Simulation summary

formula; theory; remark; result
Ir(111) on a C-terminated W2C(110) substrate; r2SCAN+rVV10; -; interfacial separation 1.81 Å
crystalline Ru3Zr on amorphous Al2O3 with 4.5 O/nm² between them; r2SCAN with HSE06 band edges; "a learned potential made the glass; doubtful"; p-SBH 4.296 eV